First-principles data

optB86b-vdW on r2SCAN geometries predicts that Ir on N's site in Ti2CN (space group I41/amd) (an ordered alloy) (remark: not checked against measurements) has a solution energy of Ir relative to bulk Ir and N₂ of 7.88 eV.

DFT (LDA) predicts that wurtzite AlN alloyed with Fe at 16.7% of the cation sites (fully relaxed, one Al₄₀Fe₈N₄₈ SQS, lowest unconstrained polarization switching pathway found for 48 f.u.) (remark: not checked against measurements; an electronic state is unsure) has a ferroelectric switching barrier of 78.9 meV per formula unit.

r2SCAN+rVV10 gives the reaction AsH2C(CH3)3(g) → AsHC(CH3)3* + H* (dissociative adsorption; AsHC(CH3)3 goes to the Al atom and H to the Sb atom) at two bonded surface atoms (bare Al and bare Sb) on clean AlSb(110) (1.61 nm² cell) a product-state bond length of the newly formed As–Al bond of 2.45 Å and a product-state bond length of the newly formed H–Sb bond of 1.70 Å.

HISS + transition-state theory with r2SCAN prefactors gives hydrogen interstitial (H_i) in low-density amorphous InGaZnO₄, density 5.53 g/cc (sample #8, 168 atoms) (remark: a learned potential made the glass; the activation energy is too high, to judge by measurements) a log₁₀ D_eff (cm² s⁻¹) at 100 °C, accounting for trapping in charge state -1, with the Fermi level at the conduction-band minimum of -21.6 and a log₁₀ D_eff (cm² s⁻¹) at 200 °C, accounting for trapping in charge state -1, with the Fermi level at the conduction-band minimum of -17.2.

HSE06 ΔSCF on r2SCAN+rVV10 geometries gives a surface O atom (bonded to Zn, and to In of the adsorbate; accepting an H bond from O; 0.6 Å above the adsorbate-free surface's top heavy atom) beside the adsorbed product of the step O-In(NMe2)2* + H2O → O-In(NMe2)(OH)* + HNMe2 (earlier: In(NMe2)3 monomer binds at O-H and loses NMe2 as HNMe2) on hydroxyl-terminated wurtzite ZnO(0001) with bridging OH at a surface density of 5.6 nm⁻² (areal coverage of 0.92 per square nanometer) (remark: its lab check passed, but had no case like this; the slab has an unscreened polarization field; the slab's own field lowers the top's lines by roughly 0.2 eV against the substrate's; the product may have lower forms) an O 1s core-level binding energy (CLBE, from the surface's pre-adsorption vacuum level, aligned to one measured peak) of 531.86 eV and an O 1s chemical shift referenced to the substrate's own O 1s line of -1.25 eV.

hybrid DFT (HSE06) predicts that vacant O site near the boundary between Al₂SiO₅ and GaN(0001) (3.0 Å into the amorphous Al2SiO5 from interface 1, the Ga face, (0001), of GaN against Al2SiO5, at a site bonded to 1 Al + 1 Si, Fermi level at the VBM of GaN, against O2 molecules) (remark: one site in one model; not checked against measurements) has a formation energy, charge state +1 of 4.11 eV and a formation energy, charge state 0 of 5.58 eV.

DFT-PBEsol gives the band of the bend of OH bonded to three Hf (the higher in wavenumber of 2 such; one mode per cell) at the reacting site before the step O-H* + O-HfCl3* → (O)2HfCl2* + HCl (earlier: HfCl4 binds at O-H and loses Cl as HCl; one surface proton had also moved) on hydroxylated monoclinic HfO2(001), with 7.6 bridging OH per nm² (1.1 nm² cell) (remark: such values missed their lab check in r2SCAN+rVV10) an ω_harm of 807 cm⁻¹.

ωB97M-V/C-PCM//B3LYP-D4 gives the aqueous cleavage of the Ge-Si bond of Ge(OH)-Si at a corner of a ten-atom cage cut from silicon and capped with H, as on a (111) face, with Si elsewhere (a cluster model of SiGe) by water (3 further explicit waters, in pure water, direct path with no adduct) (remark: this method missed its lab check) a ΔG(separated reactants → reactant complex) at 25 °C of 14.6 kJ/mol, a Gibbs free energy of the transition state (Ge–O formation, Ge–Si cleavage and H transfer) relative to the separated reactants at 25 °C of 162.1 kJ/mol and a relative free energy of the product complex (PC) at 25 °C, with the sum of the isolated reactants set to zero of 22.8 kJ/mol.

DFT-PBEsol gives the band of the antisymmetric deformation of SiH3 bonded to Si (2 modes per cell) at the reacting site after the step Si2H6(g) → Si2H5* + H* (at two neighbouring top atoms (bare Si and bare Si)) on otherwise hydrogen-covered silicon (111) face (simulation cell of 1.2 nm²) (remark: not checked against measurements; the product may have lower forms; rough, from few k-points) an integrated IR absorption intensity per cell, summed over both in-plane polarisations of 62 km/mol.

r2SCAN+rVV10 gives polar o-Hf₀.₅Zr₀.₅O₂ with 6.25% of the cations replaced by Ca and 3.12% of the O sites left vacant as compensation (+2% biaxially strained (111) film, disorder represented by a single Hf₁₅Zr₁₅Ca₂O₆₂ SQS, concerted polarization flip via Pbcm as the oxygens pass between cations from one side of their plane to the other) (remark: this method missed its lab check; real films switch at far lower fields) an intrinsic coercive field from the maximum slope of the switching path, forward of 18.6 MV/cm and an E_c,int from the path's maximum slope, backward direction of 17.7 MV/cm.

PBEsol ΔSCF on r2SCAN+rVV10 geometries predicts that a C atom (bonded to 3 H and N; one of 6 alike) of intact adsorbed Ga(NMe2)3 on hydroxylated α-Al2O3(0001), with 15.3 bridging OH per nm² (coverage 0.73 per nm²) (remark: its lab check passed, but had no case like this) has a C 1s core-level binding energy (CLBE, from the surface's pre-adsorption vacuum level, aligned to one measured peak) of 289.76 eV.

ωB97X-D3(BJ) gives the transition state of the gas-phase reaction Ru(cyclo[CHCHCHCHN])(EtCp) + SiH(OSiH3)3 → RuH(cyclo[CHCHCHCHN]) + Si(OSiH3)3(cyclo[C(CH2CH3)CHCHCHCH]) (singlet path, step 2 of 2; second reactant: a molecular model of a hydride; surface modeled: silica) a r_Ru–C (bond cleaved in the reaction) of 2.13 Å, a MBO(Ru–C) for the bond broken during the reaction of 1.68, a r_Si–H (bond cleaved in the reaction) of 1.71 Å, a MBO(Si–H) for the bond broken during the reaction of 0.39, a Ru–H separation for the bond created by the reaction of 1.64 Å and a Mayer bond order for the ruthenium–hydrogen bond established in the course of the reaction of 0.53.

hybrid DFT (HSE06) gives an O vacancy in the interfacial region between an amorphous Al₂O₃ film and the ZnO(112̄0) substrate (layer: amorphous Al₂O₃, distance from interface 2: 4.2 Å, bonded atoms: 3 Al) (remark: one site in one model; one charge is only metastable; not converged with the cell's size; a lower structure may be missing; this method missed its lab check) an ε(+2/0) − E_VBM, a-Al₂O₃ of 4.26 eV and a CTL (+2/0) depth below the a-Al₂O₃ CBM of 1.17 eV.

DD-r2SCAN gives a Ge–B defect pair (Ge_Si–B_Si) in quartz (SiO₂) (space group P3₂21, no. 154) (N↑ − N↓ equivalent to 2 μB at q = +1 and 1 μB at q = 0, higher-lying local minimum at q = 0) (remark: such values missed their lab check) a vertical photoluminescence energy for electron capture at charge +1 of 6.68 eV, a Franck-Condon photoionization energy for electron release from charge 0 of 10.53 eV and a vertical excitation energy from the VBM to the defect level, initial charge state +1 of 3.90 eV.

DFT (r2SCAN) predicts that an As dangling bond backed by one each of As, Ga and In, with a NH₂ group added, near the interface of Al₂O₃ on As-terminated In₀.₅Ga₀.₅As(001) (0.9 Å inside the In₀.₅Ga₀.₅As from interface 1, where its top As-terminated (001) surface meets Al₂O₃) (remark: one site in one model; shallow levels aren't counted; a lower structure may be missing; the passivant also bonds to other atoms; its depth differs with its charge) has an equilibrium defect charge state across the full band gap of In₀.₅Ga₀.₅As of 0.00 e.

DFT (r2SCAN) gives a Zr–Al defect pair (Zr_Ga–Al_Ga) in beta-Ga₂O₃ (net charge +1, at the Ga lattice position having 6 O atoms 1.94 to 2.07 Å away) a Bader charge of one O atom 1.2 Å from the defect center of -1.39 e, a Bader charge of one O atom 1.4 Å from the defect center of -1.40 e, a Bader charge of one O atom 2.4 Å from the defect center of -1.39 e, a Bader charge of one O atom 2.5 Å from the defect center of -1.39 e, a mean Bader charge per atom for 2 O atoms lying 2.6 Å from the defect center of -1.33 e and a Bader charge of one Ga atom 2.8 Å from the defect center of 2.00 e.